Calculated properties

Q: What does GAM give for monoclinic InZnPd10 (C2/m)?
A: The energy of formation is -0.31 eV per atom.

Q: What does r2SCAN+D3(BJ) give for MgSiAs2 (Pna21)?
A: The energy of formation is -0.41 eV per atom.

Task: estimate the r2SCAN result for orthorhombic Al3PAs2 (Pmm2).
Answer: mean electron mass 0.31 electron masses

Task: estimate the LDA result for monoclinic GaAlY4Si4 (C2/m).
Answer: volume 19.3 Å³ per atom